Calculations on tetragonal ordered PbZr0.5Ti0.5O3 in P4mm with PBEsol yield a cell volume per atom of 13.5 Å^3/atom.

With MACE-MPA-0 (machine-learned potential), we obtain for monoclinic AlGaS3 in Cm a polycrystalline shear modulus in the Voigt-Reuss-Hill approximation of 31.66 GPa, a modulus of elasticity (Hill average) of 82.99 GPa, a Hill-averaged Poisson ratio of 0.310, a polycrystalline longitudinal sound velocity of 5.935 km/s, a transverse sound velocity v_t of the polycrystalline aggregate of 3.111 km/s and a θ_D from the mean sound velocity of 384.4 K.

With PBE, we obtain for orthorhombic Sn2Fe2Cu in Pmma a cell volume per atom of 16.4 Å^3/atom.

Calculations on tetragonal LiO in P4_2/mmc with PBEsol yield an E_form of -1.17 eV atom⁻¹. Measurements on Li2O2 (hexagonal, P63/mmc) find a formation enthalpy of -632.62 kJ/mol (298 K).

Calculations on orthorhombic HfGeSi in F222 with LDA yield an average DOS within approximately ±0.2 eV of the Fermi level of 0.319 states/eV per atom.

Calculations on monoclinic Ge4N4OS in Cm with MACE-MPA-0 (machine-learned potential) yield a cell volume per atom of 14.8 Å^3/atom.

Calculations on TaNbO5 in P21/m with PBE0@PBE yield a calculated min. direct gap of 4.662 eV.

Calculations on Ba3Y2S6 in I4/mmm with PBEsol (remark: doubtful: the cell is unstable against strain in DFT) yield an elastic stiffness constant C11 of 80.25 GPa, an elastic stiffness constant C12 of 44.80 GPa, an elastic stiffness constant C13 of 28.48 GPa, an elastic stiffness constant C33 of 78.18 GPa and an elastic stiffness constant C44 of -6.56 GPa.